{"compound": "elementary step CH3C(CH3)C(CH3)CH3* + * → CH3C(CH2)C(CH3)CH3* + H* on Ru(10-15)", "method": "r2SCAN+rVV10//rev-vdW-DF2", "remark": "not checked against measurements", "reaction energy with each species adsorbed separately [eV]": -0.68}
{"compound": "PF_ads → F_ads + P_ads on the (110) surface of molybdenum", "method": "optB88-vdW//rev-vdW-DF2", "remark": "not checked against measurements", "reaction energy with each species adsorbed separately [eV]": -1.12}